DFT results

CoSi2, open [11-2] step on the (111) surface, fluorite-type, stepped (132) surface, no reconstruction, full Si-Co-Si terrace termination, terrace width = 7.5 Å, step height = 1 layer, minimum-energy edge (PBEsol, mid-range μ), CN_min = 5 (Si), Si excess = 1 per period vs bulk + terraces, values for Si with CN = 5 (r_cut = 2.76 Å) by PBEsol → outward displacement from the bulk site (normal to the vicinal surface) -0.21 Å, mean change in its bond lengths from the bulk -3.6 %
Si0.5Ge0.5(100)-(2×1), with one H on each dimer atom, Sn atom (in C6H18N3Sn; bonded to 3 N, and to Ge of the surface) of reacted Sn(NMe2)4 (split into C6H18N3Sn (on Ge) and C2H6N (on Si)), coverage 0.82 per nm² by PBEsol ΔSCF on r2SCAN+rVV10 geometries (remark: its lab check passed, but had no case like this; one random arrangement of the alloy; its calibration, in a metal, may not carry over; other products may be lower) → core-level Sn 3d5/2 binding energy (from the vacuum level of the adsorbate-free surface, calibrated to one measured line) 490.17 eV
dissociation step Mo(NH3)Cl3(ad) → MoCl3(ad) + NH3(ad) on β-Mo2N(001) with mixed Mo/N termination by r2SCAN+rVV10//rev-vdW-DF2 (remark: the same calculation in rev-vdW-DF2 missed its lab check; may include the slab's own magnetism; the barrier may be far too high, as the path may not begin at the reactant's lowest pose) → activation barrier from the adsorbed reactant 0.50 eV
CH2C(O)CHC(CH2)O/Rh(211) adsorption system by r2SCAN+rVV10//rev-vdW-DF2 (remark: the same calculation in rev-vdW-DF2 missed its lab check; the slab's lower magnetic state isn't used) → formation energy (against CH4(g), H2O(g) and H2(g)) 4.60 eV
ZnCl2 adsorbed on bare β-Ga2O3(010), coverage 0.73 per nm², intact by r2SCAN+rVV10 (remark: the surface is metastable, as it has a lower form; at best metastable, as a reacted form is lower in r2SCAN+rVV10) → deformation energy of the surface 0.85 eV, deformation energy of the adsorbate 0.63 eV, interaction energy of the deformed adsorbate and surface -4.61 eV, nonlocal dispersion term of the adsorption energy -0.38 eV, zero-point energy change on adsorption 0.04 eV, highest harmonic wavenumber of the adsorbate 382 cm-1
product complex for the gas-phase ligand-exchange reaction SiH2I2 + Al(C2H5)3 → SiHI2CH2CH3 + AlH(C2H5)2, multiplicity: singlet by ωB97X-D3(BJ) → entropy at 298 K and 1 bar relative to the separated reactants -178.7 J/(mol K), I-Al distance (additional bond between the two reactants) 2.84 Å, I-Al Mayer bond order (additional bond between the two reactants) 0.35, total Hirshfeld charge on the first reactant's atoms 0.08 e
α-quartz SiO2, fluorine–fluorine defect pair (F_i–F_i), charge -1, spin 1/2, about C1 symmetry, nucleus: F with 1 Si at 1.70 Å, part of the defect, 2.46 Å from the atom with the most spin by PBEsol on HSE06 geometries (remark: this charge is never the stable one; HSE06, which gave the structure, may spread the hole too far) → net spin on the atom (in its Voronoi cell) 0.011 electrons
the gas-phase reaction Al(N(CH3)2)2(hfac) → Al(N(CH3)2)2 + hfac, hfac: hexafluoroacetylacetonate by a collision-limit estimate on PBE0-D3(BJ) with Lindemann falloff (remark: not checked against measurements) → log10 of an upper bound on the rate constant in s⁻¹ (300 °C, in 100 Pa of N2) -29.0
SiCl4 adsorbed on Si(100)-(2×1), with one Cl on each dimer atom, coverage 0.85 per nm², intact by RPA@PBEsol//r2SCAN+rVV10 (remark: not checked against measurements) → adsorption energy (negative if bound) -0.23 eV
hydroxylated MgO(111) with 13.1 bridging OH per nm², reaction O-H* + Hf(NMe2)4 → O-Hf(NMe2)3* + HNMe2 (first ligand exchange), 0.91 nm² surface cell by r2SCAN+rVV10 (remark: not checked against measurements; includes a rearrangement after desorption) → desorption energy of the gaseous product 0.01 eV
amorphous Si3N4 with 4.3 NH2 and 4.3 NH per nm², reaction [CH3O3S]* + Ru(tmm)(CO)3 → [CH3O3S]Ru(tmm)(CO)2* + CO (Ru(tmm)(CO)3 = tricarbonyl(trimethylenemethane)ruthenium) at a full inhibitor layer of methanesulfonic acid (bound by MeSO3H + NH2* → CH3SO3* + NH3; 3.4 per nm²), 1.16 nm² cell by optB88-vdW//r2SCAN+rVV10 (remark: not checked against measurements; its edge-sharing tetrahedra may be unusually reactive; one patch of a glass that a learned potential made; the slab has a lower form) → reaction energy (from the separated reactants to the adsorbed products) 0.79 eV, reaction energy (from the separated reactants to the separated products) 0.97 eV
a 5-layer stack of MoS2 in AbA BcB CbC BaB AcA stacking, sites lettered from the bottom, anions in capitals by rev-vdW-DF2 (remark: not checked against measurements) → mean electrostatic potential at layer 2's atoms minus layer 1's (from the bottom) -53.0 mV, mean electrostatic potential at layer 3's atoms minus layer 2's (from the bottom) -1.2 mV, mean electrostatic potential at layer 4's atoms minus layer 3's (from the bottom) -61.7 mV, mean electrostatic potential at layer 5's atoms minus layer 4's (from the bottom) -71.2 mV
cubic AlAs [F-43m, cubic], calcium replacing aluminum at the intrinsic stacking fault on the (111) plane, in the q = -1 charge state by r2SCAN → Bader charge of Ca (on the site nearest the fault plane) 1.42 e, distance from Ca to its nearest atom (on the site nearest the fault plane) 2.753 Å, Bader charge of Ca (far from the fault) 1.41 e, distance from Ca to its nearest atom (far from the fault) 2.744 Å
shorted SrVO3(001)/PbZr0.5Ti0.5O3(001)/SrVO3(001) MFM stack (tetragonal P4mm ferroelectric, VO2 electrode termination), 17 cation planes thick, ending in PbO, ordered alloy, cubic perovskite SrVO3 strained to fit the film, abrupt single-domain model by r2SCAN+rVV10 (remark: not checked against measurements; sensitive to spin; a band edge is near the Fermi level in r2SCAN+rVV10, so carriers may spill into the film) → out-of-plane electric field in the film (negative if it opposes the polarization) -3.7 MV/cm
amorphous Al2O3 with 7.2 OH/nm², reaction O-H* + MoO2Cl2 → O-MoO2Cl* + HCl at a full inhibitor layer of trichloro(propyl)silane (bound by Si(nPr)Cl3 + H* → SiC3H7Cl2* + HCl; 2.7 per nm²), 1.11 nm² supercell by optB88-vdW//r2SCAN+rVV10 (remark: not checked against measurements; one patch of a glass that a learned potential made; the separated products may be too high; the slab has a lower form) → reaction energy (from the separated reactants to the separated products) 0.22 eV
self-trapped hole center in the peroxide configuration (q = +2) in a low-density (5.24 g/cm³) a-InGaZnO4 model, in a few-Å radius around an O site at the VB edge, original nearest neighbors Ga 1.88 Å, Zn 1.90 Å, In 2.06 Å by HSE06 (remark: a learned potential made the glass; not checked against measurements, and a related check on crystals missed; one site in one model) → transition level below conduction band (+2/0) 1.58 eV, transition level above valence band (+2/0) 0.78 eV
gas-phase dissociative ionization e⁻ + Hf(tBu)Cl3 → HfCl3⁺ + tBu + 2 e⁻ by B2GP-PLYP-D3(BJ)//ωB97X-D3(BJ) (remark: not checked against measurements) → thermochemical threshold energy at 0 K 10.82 eV
F⁻ attack on a SiF3-GeH3 cluster representing SiGe with Si–Ge bond rupture in aqueous medium, explicit solvation by 3 further H2O, 1 mol dm⁻³ etchant, by an associative mechanism by LC-ωPBE-D3(BJ)/SMD//B3LYP-D4 (remark: this method missed its lab check; no saddle was found, so a constrained structure stands in for it; in ωB97M-V/SMD it lies below a neighboring minimum, so is no barrier from that side) → Gibbs energy of the first transition state relative to the separated reactants (Si-F forms, 25 °C) 33.7 kJ/mol
aqueous reaction HF + H10N6OSi4 (SMILES O[Si]12N[SiH]3N[SiH](N[SiH](N3)N1)N2) → H11FN6OSi4 (SMILES N[SiH]1N[SiH]2N[SiH](N1)N[Si](O)(F)N2), undissociated solutes at 1 mol L⁻¹ in pure water, no explicit solvent molecules by ωB97M-V/SMD//B3LYP-D4 (remark: checked against only a few measurements; the continuum hydrates HF too weakly) → Gibbs energy of reaction at 25 °C -123.2 kJ/mol, electronic energy of reaction -162.6 kJ/mol
Cl_S defect in a free-standing 1T-HfS2 monolayer by dielectric-dependent range-separated hybrid r2SCAN (remark: a shallow level, mostly set by the cell's size; depends on the cell's size; such values missed their lab check) → transition level above valence band (+1/0) 2.38 eV, transition level below conduction band (+1/0) 0.68 eV, transition level relative to the vacuum level (+1/0) -5.12 eV
dissociative electron attachment to gas-phase CHFCl2 yielding Cl⁻ and CHFCl by ωB97M-V//ωB97X-D3(BJ) (remark: not checked against measurements) → thermochemical threshold energy at 0 K -0.13 eV
amorphous In-Ga-Zn oxide (In:Ga:Zn = 2:3:1), Zn atom (bonded to 5 O; to 4 O without the defect; 3.62 Å from the defect) at an O vacancy holding one H (charge +1; as H on metal; the missing O was bonded to 1 In and 2 Ga; nearest metals Ga at 1.8 Å, In at 2.2 Å, Ga at 2.9 Å, Ga at 3.4 Å and Ga at 3.6 Å) by r2SCAN (remark: such values missed their lab check; a learned potential made the glass; includes a lasting rearrangement of the glass) → quadrupole coupling C_Q of ⁶⁷Zn -13.2 MHz, field-gradient asymmetry η 0.49
AlN, phosphorus dopant on a nitrogen site (P_N), charge +1, spin 1/2, about C3v symmetry, nucleus: Al with 4 N at 1.86 to 1.92 Å, 4.79 Å from the atom with the most spin, mean of 3 alike by PBEsol on HSE06 geometries (remark: the isotropic part lacks core polarization) → isotropic ²⁷Al hyperfine coupling a 4.37 MHz, axial ²⁷Al hyperfine coupling b (A∥ = a + 2b) 1.64 MHz
reaction Ru(C2H5)(Cp)* → Ru(Cp)* + C2H5* on Ru(10-11) by optB88-vdW//rev-vdW-DF2 (remark: this method puts whole depositions too far uphill) → reaction energy (each species adsorbed separately) -0.48 eV
cubic BAs [F-43m, cubic], extrinsic Frank partial, 1/3⟨111⟩ partial dislocation, line along ⟨110⟩, fault in the (111) plane, core configuration of lowest energy found, periodic dipoles with 17 Å between cores by r2SCAN (remark: the same calculation in HSE06 missed its lab check; the cell has little or no gap, so it may not be converged) → highest filled level above the bulk valence band (over both cores, with a bulk gap of 1.4 eV) 0.71 eV, lowest empty level above the bulk valence band (over both cores, with a bulk gap of 1.4 eV) 0.77 eV
CsCl-type RhGa, cell and coordinates from the r²SCAN meta-GGA by HSE06 → mean Fermi velocity 9.29 ×10⁵ m/s
elementary step SiHCH3* + * → SiCH3* + H* on Co(0001) by optB88-vdW//rev-vdW-DF2 (remark: not checked against measurements) → reaction energy (each species adsorbed separately) -0.22 eV
the gas-phase dissociation Co(CO)2(NO)(OH2)⁺ → Co(CO)2(OH2)⁺ + NO by ωB97M-V//ωB97X-D3(BJ) (remark: not checked against measurements; spin-contaminated) → dissociation energy at 0 K 0.81 eV
dipolar dissociation (DD) channel e⁻ + LuBr2 → Br⁻ + [LuBr]⁺ + e⁻ (gas phase) by CCSD(T)//ωB97X-D3(BJ) (remark: not checked against measurements) → thermochemical threshold energy at 0 K 7.55 eV
amorphous gallium zinc oxide with an atomic Ga:Zn ratio of 1:5, Zn atom (bonded to 4 O; 3.33 Å from the defect) at an O vacancy (charge 0; the missing O was bonded to 1 Ga and 3 Zn; nearest metals Zn at 1.3 Å, Zn at 1.6 Å, Zn at 1.8 Å, Ga at 2.3 Å and Zn at 3.3 Å) by HSE06 on r2SCAN geometries (remark: such values missed their lab check; a learned potential made the glass) → quadrupole coupling C_Q of ⁶⁷Zn 27.5 MHz
Ti (single atom) / free-standing 1L h-BN with tetravacancy (1 B + 3 adjacent atoms missing) by rev-vdW-DF2 on r2SCAN+rVV10 geometries (remark: the same calculation in r2SCAN+rVV10 missed its lab check) → binding energy (at its deepest site, against the free atom, positive if bound) 3.06 eV, energy relative to an adatom on the pristine sheet (at its deepest site) -2.15 eV
wurtzite ZnO [P63mc], Rh on Zn's site by r2SCAN with HSE06 band edges (remark: less sure for a partly filled d or f shell; the host's gap may be too narrow) → transition level above valence band (+2/+1) 1.11 eV, transition level below conduction band (+2/+1) 1.43 eV, transition level above valence band (+1/0) 1.41 eV, transition level below conduction band (+1/0) 1.13 eV